First-principles data

[HSEsol] In4 La1 Sr3 in P4/mmm: theoretical band gap = 0.00 eV
[GGA-PBEsol] Nb4 O5(001) slab in P4_2/nmc, 9.6 Å film: density of states within about 0.2 eV of the Fermi level = 0.361 states/eV per atom
[GGA-PBEsol] Mo1 N2 W1 Zr1(010) slab in Cc, 5.2 Å film: density of states within about 0.2 eV of the Fermi level = 0.527 states/eV per atom
[HSE06@PBE] As2Se3 in C2/m, sheet, 1 layer: electron affinity = 4.14 eV